Computed values

r2SCAN+U run on huntite-type samarium ferroborate finished: oxygen 2p occupation number per atom = 5.0, occupied O 2p band centre relative to the VBM = -3.18 eV
DFT (r2SCAN) run on Ir6Nb7 (R-3m) finished: formation energy from the elements = -0.54 eV/atom
DFT (r2SCAN) run on IrRhWNb (I-4m2) finished: density of states at the Fermi energy = 0.67 per eV per atom
hybrid DFT (HSE06) run on NaSr2SbBr8 (P2/m) finished: calculated minimum vertical gap between the valence and conduction bands = 3.32 eV, calculated E_g^SOC = 3.18 eV, calculated direct gap E_g,dir with spin-orbit coupling included = 3.19 eV
r2SCAN+rVV10 run on PdNF (P-1) finished: elastic stiffness C45 = -6.4 GPa, elastic stiffness C46 = 11.1 GPa, elastic stiffness C56 = -4.5 GPa
r2SCAN+rVV10 run on Cs3Sr2UTe6 (C2/m) finished: m*_DOS (electrons) = 5.1 m0, effective density of states in the conduction band at 300 K = 2.9e+20 cm^-3, energy offset of the next same-spin conduction band = 0.00 eV, effective mass of a hole (m*_h) = 3.8 m0, effective hole mass for density of states calculations = 4.9 m0, N_V (300 K) = 2.7e+20 cm^-3
DFT (r2SCAN) run on Sc4Sb2PSe (P2/m) finished: scandium 3d occupation number per atom = 1.8, DOS-weighted average of E − E_F over occupied Sc 3d states = -2.86 eV, antimony 5s occupation number per atom = 1.6, DOS-weighted average of E − E_F over occupied Sb 5s states = -9.70 eV, antimony 5p occupation number per atom = 4.0, DOS-weighted average of E − E_F over occupied Sb 5p states = -2.79 eV
r2SCAN+U run on MoVCaO6 (Cc) finished: T_Curie = 6.0 K, T_MF = 8.6 K, T_CW = 8.6 K, magnon band width = 7.7 meV, spin wave stiffness D = 17 meV Å², exchange constant A = 0.06 pJ/m
r2SCAN shifted to the HSE06 gap run on CaZrTeO6 (P312) finished: refractive index at 589 nm (E ⊥ c) = 1.93, RI at 589 nm (along c) = 1.81
DFT (r2SCAN) run on Sc6Ni2Cu (Immm) finished: volume per atom = 19.1 Å³/atom
r2SCAN+rVV10 run on AuLaSrTe2Se (Cmcm) finished: E above hull = 73 meV per atom, cohesive energy = 4.50 eV/atom, ρ_calc = 7.01 g/cm³, E_form (SOC) = -1.542 eV/atom
DFT (r2SCAN) run on AuV2 (C2/m) finished: vanadium 3d occupation number per atom = 4.0, DOS-weighted average of E − E_F over occupied V 3d states = -1.72 eV, gold 5d occupation number per atom = 9.6, DOS-weighted average of E − E_F over occupied Au 5d states = -5.34 eV